DFT results

crystal  case  method  remark  result
bare amorphous HfO2 surface  reaction [C4H9S]* + Ru(tmm)(CO)3 → [C4H9S]Ru(tmm)(CO)2* + CO (Ru(tmm)(CO)3 = tricarbonyl(trimethylenemethane)ruthenium) at a full inhibitor layer of butanethiol (bound by BuSH → C4H9S* + H*; 0.8 per nm²), at a gas pressure of 10 Pa, in a 1.19 nm² simulation cell  transition-state theory on optB88-vdW//r²SCAN+rVV10  not checked against measurements; an unconfirmed saddle; one patch of a glass that a learned potential made; with estimated vibrations  log₁₀ of the net reaction rate per surface site (s⁻¹) at 150 °C, side reactions ignored -7.3; log₁₀ of the net reaction rate per surface site (s⁻¹) at 250 °C, side reactions ignored -4.9; log₁₀ of the net reaction rate per surface site (s⁻¹) at 350 °C, side reactions ignored -4.1
TiN(111), with a full layer of O in the places of the next N, and H on one O in three, carrying the product of O-H* + CoCp(CO)2 → O-Co(CO)2* + CpH  reaction Co(CO)2* + H2 → Co(CO)(H2)* + CO, surface cell area 0.93 nm²  RPBE//r²SCAN+rVV10  not checked against measurements; includes a rearrangement of the surface; the precursor's own reaction is doubtful  barrier height measured from the adsorbed state 1.30 eV
bare W(110)  reaction WF6 → WF5* + F* at a full inhibitor layer of acetylacetone (enol) (bound by Hacac → C5H7O2* + ½ H2; 2.7 per nm²), 1.48 nm² cell, gas at 10 Pa  transition-state theory on optB88-vdW//r²SCAN+rVV10  not checked against measurements; the adsorbed precursor is ionized, so this holds only at about one per cell; the inhibitors move aside, over an unknown barrier; the product can fall back, so it assumes a further step that takes 1 s; the top may be a constrained point on the way into the layer; with estimated vibrations  log₁₀ of the net reaction rate per surface site (s⁻¹) at 250 °C, side reactions ignored -19.9; log₁₀ of the net reaction rate per surface site (s⁻¹) at 400 °C, side reactions ignored -18.3; log₁₀ of the net reaction rate per surface site (s⁻¹) at 550 °C, side reactions ignored -17.3
clean Cu(110)  HfCl4 adsorbed on a full inhibitor layer of aniline (bound by aniline → C6H6N* + ½ H2; 3.7 per nm²), at a gas pressure of 10 Pa, in a 1.08 nm² simulation cell  transition-state theory on r²SCAN+rVV10  not checked against measurements; with estimated vibrations  log10 of the equilibrium fractional coverage by the intact molecule at 250 °C, ignoring reactions -7.1
clean Ru(10-10)  reaction Hf(NMe2)4 → C8H23HfN4* + H* (by C-H scission; Hf(NMe2)4 = tetrakis(dimethylamido)hafnium) at a full inhibitor layer of (dimethylamino)trimethylsilane (bound by SiMe3(NMe2) → SiC5H14N* + ½ H2; 2.2 per nm²), surface cell area 0.92 nm²  r²SCAN+rVV10  not checked against measurements; its electronic state is in doubt; r2SCAN+rVV10's magnetism here may be an artefact  transition-state energy relative to the separated reactants -0.32 eV; change in transition-state energy due to the inhibitor (inhibited − uninhibited, most favorable site on each) 4.03 eV
amorphous SiO2 with 4.1 OH per nm²  reaction O-[C3H9Si]* + TiBr4 → O-TiBr3* + [C3H9Si]Br at a full inhibitor layer of (dimethylamino)trimethylsilane (bound by SiMe3(NMe2) + H* → SiC3H9* + C2H7N; 2.8 per nm²), 1.45 nm² cell, gas at 10 Pa  transition-state theory on optB88-vdW//r²SCAN+rVV10  not checked against measurements; one patch of a glass that a learned potential made; the slab has a lower form; with estimated vibrations  log₁₀ of the net reaction rate per surface site (s⁻¹) at 250 °C, side reactions ignored -14.1; log₁₀ of the net reaction rate per surface site (s⁻¹) at 400 °C, side reactions ignored -11.2; log₁₀ of the net reaction rate per surface site (s⁻¹) at 550 °C, side reactions ignored -9.3